compound & space group & functional & remark & result \\
\hline
TiTaRe3 & Fmm2 & PET-OMat-S (machine-learned potential) & - & average volume per atom 15.7 Å^3/atom \\
CaRuCuSi2 & C2 & r2SCAN+SOC & doubtful: it includes the strain energy of another functional's geometry & relative energy vs. I$\bar{4}$m2 ordering -37.87 meV/atom \\
GePb2 & P-3m1 & LAK & doubtful: it includes the strain energy of another functional's geometry & ΔH$_{f}$ 0.32 eV per atom \\
ScOI & Pmmn & HSE12 & - & average electron effective mass 1.30 mₑ \\